Computed values

We ran r²SCAN-D4/SMD//B3LYP-D4 with no outer waters on the aqueous conversion of [RuF(OH)3(H2O)2] (octahedral, triplet) to [RuF(OH)3(H2O)2] (octahedral, singlet) (remark: not checked against measurements) and found that its standard Gibbs energy difference (products − reactants) at 25 °C is 44.2 kJ mol⁻¹. When the aqueous conversion of [SnF(OH)3(H2O)2] (octahedral, singlet) to [SnF(OH)3(H2O)] (trigonal bipyramidal, singlet) (balanced by liquid water) is calculated with r²SCAN-D4/SMD//B3LYP-D4 with no outer waters (remark: not checked against measurements), the standard Gibbs energy difference (products − reactants) at 25 °C is 16.6 kJ mol⁻¹. When the aqueous conversion of [MoO2(C3H3O4)2(H2O)] (distorted octahedral, singlet, ligand bound by 3 carboxyl O, protonated at carboxyl O ×2) to [MoO2(C3H3O4)(C3H4O4)(OH)] (octahedral, singlet, ligand bound by 3 carboxyl O, protonated at carboxyl O ×3) (balanced by liquid water; ligand, in any protonation state: malonate) is calculated with ωB97M-V/SMD//B3LYP-D4 with no outer waters (remark: not checked against measurements), the standard Gibbs energy difference (products − reactants) at 25 °C is -3.2 kJ mol⁻¹. When the aqueous conversion of [La(HO2)(OH)(H2O)6]⁺ (distorted capped square antiprismatic, singlet, ligand bound by 1 O and 1 OH, protonated at coordinated O) to [La(HO2)(OH)(H2O)3]⁺ (trigonal prismatic, singlet, ligand bound by 1 O and 1 OH, protonated at coordinated O) (balanced by liquid water; ligand, in any protonation state: peroxide) is calculated with LC-ωPBE-D3(BJ)/SMD//B3LYP-D4 with no outer waters (remark: not checked against measurements), the standard Gibbs energy difference (products − reactants) at 25 °C is -16.4 kJ mol⁻¹.